monoclinic Ga₂O₃, complex of a hydrogen interstitial defect and a zinc-on-gallium substitution, charge +1, spin 1/2, on the Ga site with 4 O at a mean 1.84 Å, about C1 symmetry, nucleus: Ga with 6 O at 1.92 to 2.06 Å, 2.04 Å from the atom with the most spin | r²SCAN on HSE06 geometries (remark: the sign means little, as η is near 1) | ⁶⁹Ga quadrupolar coupling constant C_Q 10.7 MHz
wurtzite GaN, complex of a beryllium interstitial defect and a phosphorus-on-nitrogen substitution, charge +1, spin 1/2, about Cs symmetry, nucleus: Ga with 3 N at 1.92 Å and 1 P at 2.24 Å, 4.3 Å from the atom with the most spin | DD-PBE0 on HSE06 geometries (remark: this charge is never the stable one) | ⁶⁹Ga quadrupolar coupling constant C_Q 24.5 MHz | ∫(ρ↑ − ρ↓) dV over the atom's Voronoi cell 0.025 electrons